Simulation summary

amorphous In-Ga-Zn oxide (In:Ga:Zn = 4:1:1), O atom (neighbours Ga at 1.86 Å (which has 4 O), Ga at 1.99 Å (4 O), In at 2.05 Å (4 O); 2.4 Å from the defect) at an O vacancy holding two H (charge 0; as two H on metals; the missing O was bonded to 3 In and 1 Ga; nearest metals In at 2.2 Å, In at 2.2 Å, In at 2.2 Å, Ga at 2.3 Å and In at 3.1 Å) | LAK ΔSCF on r2SCAN geometries (remark: not checked against measurements; a learned potential made the glass) | XPS chemical shift ΔEb of the O 1s level relative to its mean in the defect-free film: 0.21 eV
amorphous InGaZnO4, O atom (neighbours Ga at 1.82 Å (which has 4 O), Ga at 1.84 Å (4 O), Zn at 2.05 Å (6 O); 2.88 Å from the defect) at an O vacancy (charge 0; the missing O was bonded to 2 Ga and 1 Zn; nearest metals Ga at 1.1 Å, Zn at 2.1 Å, Ga at 2.8 Å, Ga at 3.0 Å and Ga at 3.2 Å) | LAK ΔSCF on r2SCAN geometries (remark: not checked against measurements; a learned potential made the glass) | XPS chemical shift ΔEb of the O 1s level relative to its mean in the defect-free film: 0.15 eV
amorphous In-Ga-Zn oxide (In:Ga:Zn = 1:1:2), O atom (neighbours Zn at 1.88 Å (which has 4 O), Zn at 2.04 Å (4 O), In at 2.12 Å (6 O), Zn at 2.14 Å (5 O)), defect-free, quenched sample 6 | r2SCAN ΔSCF (remark: not checked against measurements; a learned potential made the glass) | XPS chemical shift ΔEb of the O 1s level relative to its mean in the defect-free film: 0.03 eV
clean (111) surface of rhodium, O atom (in ClMoO2; bonded to Mo, and to Rh of the surface; one of 2 alike) of the adsorbed product of the step MoO2Cl2 → MoO2Cl* + Cl*, adsorbed at an areal density of 1.01/nm² | r2SCAN ΔSCF on r2SCAN+rVV10 geometries (remark: not checked against measurements; the product may have lower forms) | O 1s binding energy shift relative to O bonded to Mo in gas-phase MoO2Cl2 (work function of the adsorbate-free surface added): -3.36 eV | O 1s CLS in the initial-state approximation, relative to O bonded to Mo in gas-phase MoO2Cl2, after addition of the adsorbate-free slab's work function: -0.40 eV | electronic relaxation part of the work-function-corrected oxygen 1s XPS shift vs. O attached to Mo in MoO2Cl2 vapour (Φ of the adsorbate-free surface added): -2.96 eV
amorphous multicomponent oxide with In, Ga and Zn cations in a mole ratio of 2:1:3, O atom (neighbours Zn at 1.94 Å (which has 4 O), In at 2.15 Å (5 O), Zn at 2.16 Å (5 O), In at 2.24 Å (5 O); 3.34 Å from the defect) at an O vacancy holding one H (charge +1; as H on metal; the missing O was bonded to 1 In and 2 Zn; nearest metals Zn at 2.0 Å, Zn at 2.2 Å, In at 2.5 Å, Zn at 3.0 Å and In at 3.1 Å) | LAK ΔSCF on r2SCAN geometries (remark: not checked against measurements; a learned potential made the glass; without the cell's charged background, about 0.2 eV higher per unit of positive charge) | XPS chemical shift ΔEb of the O 1s level relative to its mean in the defect-free film: -0.33 eV
HfO2 on Si(001) with a nitrided SiO2 interfacial layer, O atom (bonded to 2 Si at 1.62 Å with an angle of 127°; 2.7 Å into the amorphous SiO2 from the SiO2/HfO2 interface nearest the channel's lower face) in a stack | r2SCAN ΔSCF on HSE06 geometries (remark: atoms' shifts narrowly missed their lab check; one small model of the interface) | O 1s XPS chemical shift referenced to the mean line in the interior of the amorphous SiO2 above the channel: 0.62 eV
amorphous Al2O3 on ZnO(11-20), O atom (bonded to 3 Al at 1.79 to 2.09 Å and 1 Zn at 2.10 Å; 0.7 Å into the amorphous Al2O3 from the interface) in a stack | PBEsol ΔSCF on HSE06 geometries (remark: atoms' shifts narrowly missed their lab check; one small model of the interface; includes this model's interface dipole) | O 1s chemical shift from the average binding energy in the bulk-like region of the ZnO: 0.78 eV | initial-state ΔBE(O 1s) vs. mean line in the ZnO interior: -0.08 eV | core-hole screening contribution to the O 1s shift with respect to the average line in the interior of the ZnO: 0.86 eV
Ir(111), with a quarter layer of O in fcc hollows (2×2), O atom (bonded to C, and to Ir of the surface) of intact adsorbed hexafluoroacetylacetone (enol), coverage 0.98 per nm² | RPBE ΔSCF on r2SCAN+rVV10 geometries (remark: not checked against measurements; a bond of the surface opens) | core-level O 1s binding-energy shift (relative to O bonded to C in gaseous Hhfac, after adding the adsorbate-free surface's work function): -1.96 eV
pristine (010) facet of Pnma NiSi (smallest lattice constant b), O atom (bonded to Ru, and to Ni of the surface) of intact adsorbed RuO4, adsorbed at an areal density of 0.89/nm² | r2SCAN ΔSCF on r2SCAN+rVV10 geometries (remark: not checked against measurements; the thin slab distorts; the surface is metastable, as it has a lower form; partly dissociated, with a bond stretched by over 18%; at best metastable, as a reacted form is lower) | O 1s binding energy shift relative to O bonded to Ru in gas-phase RuO4 (work function of the adsorbate-free surface added): -5.61 eV | O 1s CLS in the initial-state approximation, relative to O bonded to Ru in gas-phase RuO4, after addition of the adsorbate-free slab's work function: -1.88 eV | electronic relaxation part of the work-function-corrected oxygen 1s XPS shift vs. O attached to Ru in RuO4 vapour (Φ of the adsorbate-free surface added): -3.73 eV
amorphous form of In2O3, O atom (neighbours In at 2.09 Å (which has 4 O), In at 2.12 Å (5 O), In at 2.20 Å (7 O), In at 2.54 Å (5 O); 2.68 Å from the defect) at interstitial H (charge -1; as H on metal; nearest metals In at 1.9 Å, In at 1.9 Å, In at 2.7 Å, In at 2.7 Å and In at 3.4 Å) | HSE06 ΔSCF on r2SCAN geometries (remark: not checked against measurements; a learned potential made the glass; usually not the lowest form at this charge; includes a lasting rearrangement of the glass; without the cell's charged background, about 0.2 eV higher per unit of positive charge) | XPS chemical shift ΔEb of the O 1s level relative to its mean in the defect-free film: -0.03 eV
(101) surface of α-cristobalite SiO2 with a single-silanol density of 4.9 nm⁻², O atom (in CH3Cl3MoO; bonded to C and Mo) of the adsorbed product of the step O-MoCl4* + MeOH → O-MoCl3(OMe)* + HCl (earlier: MoCl5 binds at O-H and loses Cl as HCl), adsorbed at an areal density of 0.61/nm² | r2SCAN ΔSCF on r2SCAN+rVV10 geometries (remark: not checked against measurements; the product may have lower forms) | ΔBE(O 1s) vs. O bonded to H and C in MeOH(g): -0.97 eV | initial-state part of the O 1s shift (relative to O bonded to H and C in gaseous MeOH): 2.25 eV | final-state (screening) part of the O 1s shift (relative to O bonded to H and C in gaseous MeOH): -3.22 eV
Si(100)-(2×1) with the dangling bond of every dimer atom saturated by one H, O atom (in C5H3F6O2; bonded to H and C; donating an H bond to O) of reacted hexafluoroacetylacetone (enol) (turned into C5H3F6O2 (with H from the slab, on Si)), adsorbed at an areal density of 0.85/nm² | HSE06 ΔSCF on r2SCAN+rVV10 geometries (remark: not checked against measurements; other products may be lower) | core-level O 1s binding-energy shift (relative to O bonded to H and C in gaseous Hhfac): -2.33 eV
OH-terminated amorphous HfO2 (6.7 OH nm⁻²), O atom (in CH3O3S; bonded to S) of reacted MeSO3H (split into CH3O3S (on Hf) and H (on O)), adsorbed at an areal density of 0.84/nm² | r2SCAN ΔSCF on r2SCAN+rVV10 geometries (remark: not checked against measurements; one small patch, and a learned potential made the glass; other products may be lower) | ΔBE(O 1s) relative to gas-phase MeSO3H (O bonded to S): -2.17 eV | initial-state part of the O 1s shift (relative to O bonded to S in gaseous MeSO3H): -0.69 eV | final-state (screening) part of the O 1s shift (relative to O bonded to S in gaseous MeSO3H): -1.48 eV
amorphous multicomponent oxide with In, Ga and Zn cations in a mole ratio of 4:2:3, O atom (of a hydroxyl; neighbours Ga at 1.97 Å (which has 4 O), Zn at 1.97 Å (4 O), In at 2.33 Å (6 O); H at 0.977 Å; 0.98 Å from the defect) at interstitial H (charge -1; as a hydroxyl; nearest metals Ga at 2.4 Å, Zn at 2.5 Å, Ga at 2.8 Å, Ga at 2.9 Å and In at 3.0 Å) | HSE06 ΔSCF on r2SCAN geometries (remark: a learned potential made the glass; it may ionize in a larger cell; metals trap two of the electrons, and in HSE06 such forms are almost never as stable as charge +1; includes a lasting rearrangement of the glass; without the cell's charged background, about 0.2 eV higher per unit of positive charge) | XPS chemical shift ΔEb of the O 1s level relative to its mean in the defect-free film: 1.13 eV
TiN(111)/orthorhombic Hf0.5Zr0.5O2/TiN(111) stack with 5.6 additional O atoms per nm², O atom (bonded to 3 Ti at 2.17 to 2.27 Å and 2 Zr at 2.18 to 2.43 Å; 3.3 Å from the defect's centre; 1.4 Å outside the electrode's outer plane that the polarization points away from) at Cl on O's site (1.6 Å into the orthorhombic Hf0.5Zr0.5O2 from the electrode's outer plane that the polarization points away from) in a stack | r2SCAN ΔSCF (remark: atoms' shifts narrowly missed their lab check; one small model of the interface; the oxide has a head-to-head domain wall; the shift's zero is unsure by a few tenths of an eV) | core-level O 1s binding-energy shift (relative to the mean line 3 to 5.5 Å from the metal in the orthorhombic Hf0.5Zr0.5O2 without the defect): -0.17 eV
amorphous In-Ga oxide (In:Ga = 1:1), O atom (of a hydroxyl; neighbours Ga at 1.93 Å (which has 5 O), In at 2.12 Å (5 O); H at 0.993 Å; 0.99 Å from the defect) at interstitial H (charge +1; as a hydroxyl; nearest metals Ga at 2.4 Å, In at 2.6 Å, In at 2.6 Å, In at 2.9 Å and In at 3.2 Å) | r2SCAN ΔSCF (remark: a learned potential made the glass; without the cell's charged background, about 0.2 eV higher per unit of positive charge) | XPS chemical shift ΔEb of the O 1s level relative to its mean in the defect-free film: 1.67 eV